Computed values

Crystal, Symmetry, Theory, Mixing enthalpy with respect to P4/mmm Ti2TaNi and P4/mmm Ti2TaCo [meV/atom]
NiCoTa2Ti4, P4/mmm, RPA@r2SCAN, 8.399